{"formula": "CdSnGe2P3As", "sg": "P1, triclinic", "xc": "r²SCAN", "reflectance at 589 nm [%]": 40.14, "refractive index at 589 nm": 3.899, "extinction coefficient at 589 nm": 1.433, "refractive index at 193 nm": 1.248, "extinction coefficient at 193 nm": 2.462}
{"formula": "calcium ruthenium oxide (Ca2RuO4)", "sg": "Cmce, orthorhombic", "case": "at 8 GPa", "xc": "PBEsol", "remark": "doubtful", "reflectance at 589 nm [%]": 13.09, "refractive index at 589 nm": 2.132, "extinction coefficient at 589 nm": 0.043, "refractive index at 193 nm": 2.362}